First-principles data

Within r2SCAN, the Mössbauer signal from 197Au nuclei in orthorhombic Sr3Au2Ga3 (Cmcm) is found to have a Mössbauer quadrupole splitting of gold of 3.72 mm/s, a principal component of the electric field gradient at the gold site of 35.0 ×10²¹ V/m² and an asymmetry parameter η of the Au EFG tensor of 0.08.

Within r2SCAN + spin-orbit coupling, orthorhombic V5MoCr6 (Cmmm) is found to have a MAE/V of 0.0059 MJ/m³ and a magneto-crystalline anisotropy energy E_MCA of 0.0005 meV per magnetic atom.

Within r2SCAN, Mg6PdAu (I4/mmm) is found to have a principal component of the electric field gradient at the palladium site of 0.08 ×10²¹ V/m², a Pd quadrupolar coupling constant CQ (absolute value) of 1.34 MHz, a highest NQR transition frequency for Pd of 0.403 MHz, a principal component of the electric field gradient at the gold site of 4.92 ×10²¹ V/m² and an asymmetry parameter η of the Au EFG tensor of 0.00.

Within r2SCAN, rhombohedral Sc4Rh2PtAu (R-3m) is found to have an Au quadrupolar coupling constant CQ (absolute value) of 20.3 MHz and a highest NQR transition frequency for Au of 10.2 MHz.